- BH3 on Ru(0001) with one hcp-hollow O per four surface Ru atoms in a (2×2) arrangement, undissociated, 0.99 molecules/nm²: RPBE (remark: not checked against measurements; counts from the monomer, though the vapour can be largely dimers; at best metastable, as a reacted form is lower in r2SCAN+rVV10) adsorption energy (negative if bound) -1.62 eV
- a shorted capacitor of wurtzite AlN (0001) between Zr(0001) electrodes, 8 cation planes thick, hcp Zr strained to fit the film, single domain: PBEsol with a finer k-mesh on r2SCAN+rVV10 geometries (remark: the same calculation in HSE06 missed its lab check; an electrode reconstructed; an interface reacted) electron barrier (interface that the polarization points away from) 1.80 eV, electron barrier (interface that the polarization points toward) 2.23 eV, hole barrier (interface that the polarization points away from) 2.44 eV, hole barrier (interface that the polarization points toward) 2.01 eV
- perovskite SrHfO3 with 1 Al_Hf and 1 Nb_Hf substitutions in 8 formula units, lowest arrangement found, stress-free, space group P-1, pseudocubic axes a ≤ b ≤ c, single domain at 0 K and fixed strain: GGA-PBEsol (remark: the same calculation in r2SCAN+rVV10 missed its lab check) mean static permittivity 41.6, static permittivity along a 39.3, static permittivity along b 42.6, static permittivity along c 42.8
- methylated a-SiO2 representing SiOCH, with surface densities of 2.8 nm⁻² for Si-CH3 and 1.4 nm⁻² for OH, (ethylcyclopentadienyl)(pyrrolyl)ruthenium adsorbed, surface cell area 1.45 nm², p = 10 Pa: transition-state theory on optB88-vdW//r2SCAN+rVV10 (remark: not checked against measurements; one patch of a glass that a learned potential made; the slab may have a lower form) log10 of the equilibrium fractional coverage by the intact molecule, ignoring reactions (250 °C) -2.9
- Si2H6* + F* → SiH3SiH2* + HF* on Mo(110) predosed to 7.1 F per nm², 1.12 nm² of surface per periodic cell: harmonic transition-state theory on rev-vdW-DF2 (remark: this method missed its lab check on clean surfaces' barriers; the layer rearranges into a higher form than its reference, and a lower one may exist; an adsorbate has partly split; an adsorbed state may be short-lived; it may split as it lands) log10 of the forward rate constant in s⁻¹ (200 °C, per site at unit coverages) -2.8, log10 of the forward rate constant in s⁻¹ (300 °C, per site at unit coverages) 0.1, log10 of the forward rate constant in s⁻¹ (400 °C, per site at unit coverages) 2.2
- Σ21 (4-21)[11-2] symmetric tilt grain boundary in rock-salt TaC: GGA-PBEsol (remark: not checked against measurements) grain boundary energy 2.723 J/m²
- Na substituting for Ti in amorphous TiSi, avg. over sites: RPBE on r2SCAN geometries (remark: not checked against measurements; a learned potential made the glass; only 1 site gave a value; sites were chosen for an easy hop of the host's atom) activation energy of the vacancy hop relative to Ti's own (barrier difference less binding) -0.84 eV
- orthorhombic (Pca2_1) ZrO2(001) ferroelectric capacitor with Ti-terminated TiN(111) electrodes at zero bias, thickness: 6 cation planes, electrodes: TiN (B1) strained to the film, model: abrupt single-domain, P reference: cubic fluorite: RPBE on r2SCAN+rVV10 geometries (remark: the same calculation in r2SCAN+rVV10 missed its lab check; the film is so thin that its interfaces distort its middle; a band edge may be pinned at the Fermi level; includes any change in the interface's bonding) change in the electron barrier on polarization switching (pointing away from the electrode minus toward it) 0.24 eV